- FeTa3O6F6 in P-1: r2SCAN meta-GGA maximum atomic magnetic moment μ_max 4.06 μ_B, magnetisation μ_0M 0.00 T, energy by which FM order is favored over the best competing order -1 meV per magnetic atom
- NH4Cu2F5·NH3 in Cc: HSE06 hybrid DFT calculated bandgap energy 4.4 eV
- tetragonal SrLaFe2HO5 in P4/mmm: r2SCAN+U ΔH_f -2.3 eV atom⁻¹
- trigonal CuMn2InO4 in P-3m1: r2SCAN+U cell volume per atom 14 Å3/atom
- Bi2S5 in P21: r2SCAN+rVV10 total magnetic moment per atom 0.0 Bohr magnetons per atom
- triclinic W2NiCu in P-1: r2SCAN meta-GGA cell volume per atom 14 Å3/atom
- KPbP in P63mc: r2SCAN+rVV10 cell volume per atom 31 Å3/atom
- monoclinic Cs4VS5 in C2/m: r2SCAN meta-GGA ΔH_f -1.4 eV atom⁻¹
- MoRh2Cu in Cmcm: r2SCAN meta-GGA total magnetic moment per atom 0.0 Bohr magnetons per atom
- MnN in F-43m, (110) surface: r2SCAN meta-GGA γ_surf 1.4 J/m^2
- orthorhombic SiNCl in Pca2_1: diffusion Monte Carlo on cohesion (with LDA's fixed nodes) E_coh (DMC) 5.00 eV atom⁻¹
- Fe3Pt8Al in P2/m: r2SCAN meta-GGA density 16.75 g/cm³, ΔE vs. competing phases -5 meV atom⁻¹, E_coh per atom 5.70 eV atom⁻¹, total DOS at the Fermi energy 0.31 per eV per atom